GdTaO4 (P2/c) by r2SCAN => energy released on reacting with solid Si 0.65 eV per Si atom, first-step mass gain due to Si uptake 12.9 %
SrLa2Nb2O9 (R32) by r2SCAN (remark: the crystal is unstable) => energy released on reacting with solid Si 3.13 eV per Si atom
wolframite-type ScNbO4 (P2/c) by r2SCAN => energy released on reacting with solid Si 1.46 eV per Si atom, first-step mass gain due to Si uptake 7.0 %
orthorhombic La2Ti2O7 (Cmc21) by r2SCAN => energy released on reacting with solid Si 0.41 eV per Si atom, first-step mass gain due to Si uptake 17.4 %
m-LaNbO4 by r2SCAN => energy released on reacting with solid Si 1.16 eV per Si atom, first-step mass gain due to Si uptake 12.3 %
double perovskite Sr2ScTaO6 (P21/c) by r2SCAN => energy released on reacting with solid Si 0.63 eV per Si atom, first-step mass gain due to Si uptake 10.5 %
Sr2ScNbO6 (P21/c) by r2SCAN => energy released on reacting with solid Si 1.12 eV per Si atom, first-step mass gain due to Si uptake 12.7 %
MgZnTi2O6 (R-3) by r2SCAN (remark: the crystal is unstable) => energy released on reacting with solid Si 2.54 eV per Si atom
M'-type YbTaO4 by r2SCAN => energy released on reacting with solid Si 1.52 eV per Si atom, first-step mass gain due to Si uptake 2.0 %
PaTaO5 (Pmma) by r2SCAN (remark: the crystal is unstable) => energy released on reacting with solid Si 0.96 eV per Si atom